Calculated properties

| formula | space group | system | theory | result |
|---|---|---|---|---|
| TaMoAsP | Imm2 | +1.5% uniaxial strain along [100] | DFT (r2SCAN) | V/N 16.0 Å^3/atom |
| V2Rh2In | I4/mmm | with the lattice vectors of Ta2Rh2In | HSE12s | calculated VBM–CBM gap 0.00 eV |
| La2YBiTe2 | Imm2 | +1.2% uniaxial strain along [001] | PET-OMat-S (machine-learned potential) | strain energy E_s 0.586 meV atom⁻¹; stress along the uniaxial loading direction (positive for tension) 0.465 GPa |
| ordered MgS0.25Se0.5Te0.25 | I-42m | - | DFT (r2SCAN) | C33 61.57 GPa; C44 26.08 GPa; Poisson's ratio (Hill) 0.340; polycrystalline longitudinal elastic wave velocity v_l 4.760 km s⁻¹; polycrystalline shear wave velocity 2.342 km s⁻¹; Debye characteristic temperature from elastic data 261.3 K |
| FeCo4Pd | P3m1 | - | EAM (force field) | lowest q = 0 optical phonon frequency ν_opt (minus sign if imaginary) 54.73 cm⁻¹ |
| ordered In0.25Ga0.75N | R3m | strained +4.5% in shear between [0001] and [1-100] | GFN1-xTB (tight binding) | strain energy E_s 3.619 meV atom⁻¹; shear component of the stress tensor 1.863 GPa |
| BaYSe2Cl | P4/mmm | - | PET-MAD-S 1.6+D3(BJ) (machine-learned potential) | lowest q = 0 optical phonon frequency ν_opt (minus sign if imaginary) -48.84 cm⁻¹ |
| Sn4SO7 | R3 | - | hybrid DFT (HSE06) | calculated VBM–CBM gap 1.40 eV |